DFT results

## cubic SrSnO3 (space group Pm-3m)
DFT (PBEsol) results
polycrystalline P-wave velocity: 6.686 km/s
S-wave velocity of the polycrystalline material: 3.861 km/s
θ_D^el: 536.6 K

## MoSSe, sheet
HSE03 results
calculated band-gap energy: 0.00 eV

## CsLiTe2 (space group P63/mmc), at 1.5 GPa
HSE06 hybrid DFT results
calculated lowest direct bandgap: 0.368 eV

## KNiSiO4 (space group P63)
r2SCAN meta-GGA results
largest local magnetic moment (spin contribution): 2.000 Bohr magnetons

## Cu2InAlO4 (space group C2/m)
SevenNet-0 (machine-learned potential) results
volume per atom: 12.3 Å³ per atom

## Cr2CN (space group P4/mmm), at 8 GPa
r2SCAN meta-GGA results
magnetic moment per atom: 1.07 μ_B/atom

## AlN (aluminum nitride) (space group P63/mmc)
PBEsol+D3 results
S-wave velocity of the polycrystalline material: 6.941 km/s
θ_D^el: 1119 K
measured: AlN (wurtzite, P63mc): transverse speed of sound = 6333 m/s, Debye temperature = 1150 K

## AlB5N6 (space group R32), -1.6% [11-20] uniaxial strain
PBE+D3(BJ) results
effective mass of electrons: 1.48 m_0

## MgFeO2 (space group Pmmm), +1% (001) biaxial strain
DFT (PBE) results
remark: doubtful: the result may have an error that comes from the set-up or the analysis
largest local magnetic moment (spin contribution): 3.265 Bohr magnetons

## MoP (molybdenum phosphide) (space group P63/mmc)
DFT (PBE) results
remark: doubtful
density of states at the Fermi energy: 0.459 states/eV per atom

## cubic potassium hexabromostannate
r2SCAN meta-GGA results
calculated band-gap energy: 1.61 eV

## IrCo3 (space group Pm-3m)
DFT (PBEsol) results
remark: doubtful
magnetic moment per atom: 1.29 μ_B/atom

## TiGe2O6 (space group C2), -3% (010) biaxial strain
rigid-ion Morse (force field) results
E_strain: 3.290 meV per atom
mean in-plane normal stress in the tension-positive convention: -1.074 GPa

## α-lead(II) oxide (space group P4/nmm), under biaxial strain of -1.5% in the (001) plane, other dimensions fixed
HSE06@PBE results
calculated band-gap energy: 1.74 eV
measured: unstrained PbO (tetragonal, P4/nmm): band gap = 1.9 eV (indirect)

## WRuO4 (space group P-6m2)
PBE+D3(BJ) results
magnetic moment per atom: 0.12 μ_B/atom

## β-silicon carbide, +1% [001] uniaxial strain
DFT (PBE) results
min. optical phonon freq. at Γ (imag. as negative): 770.3 1/cm

## ordered W0.75Mo0.25SeTe0.75S0.25 (space group Pm), under +3.38% shear between [100] and [010]
DFT-LDA results
hole effective mass m_h* harmonically averaged over directions: 1.137 m_0

## CaSn2ZnO4 (space group I4mm), +1% biaxial strain in the (001) plane
PBE+D3(BJ) results
lattice parameter a: 5.613 angstrom
length of lattice vector c: 8.984 angstrom
theoretical density: 4.773 g cm⁻³
nearest-neighbor distance averaged over all atoms: 2.098 angstrom
shortest bond length from Zn to its first coordination sphere: 2.009 angstrom
maximum distance from Zn to its first-shell neighbors: 2.009 angstrom

## ZrVN2 (space group P-3m1)
SevenNet-l3i5 (machine-learned potential) results
bulk modulus B_0: 304 GPa

## Ga5AlN6 (space group Pm)
PET-OMat-S (machine-learned potential) results
bulk modulus B_0: 170 GPa

## FeI2 (iron(II) iodide) (space group P-3m1), -1% [11-20] uniaxial strain
r2SCAN+rVV10 results
volume per atom: 30.9 Å³ per atom

## HfZrO4 (space group P-4m2), +3% uniaxial strain along [110]
vdW-DF2 results
calculated lowest direct bandgap: 3.889 eV

## In2Ga3AlP6 (space group Cm), ε = +3% along [010], all other strain components zero
PET-OMAD-S (machine-learned potential) results
E_strain: 7.450 meV per atom
uniaxial normal stress (compression negative): 3.557 GPa

## RuGe (space group Pm-3m)
DFT-LDA results
volume per atom: 13.2 Å³ per atom